Calculated properties

CrWTiHf₂N₅ in Imm2, No. 44 by DFT-r2SCAN (remark: doubtful) → mean distance from W to its 6 nearest neighbours 2.197 Å
HfWO₅ in Pm, No. 6 by DFT-r2SCAN → mean distance from W to its 6 nearest neighbours 1.949 Å
Mn₃WFe₂B₄ in Amm2, No. 38 by DFT-PBEsol → mean distance from W to its 6 nearest neighbours 2.284 Å
Mg4Mo3WN8 in Imm2 by DFT-r2SCAN → mean distance from W to its 6 nearest neighbours 2.118 Å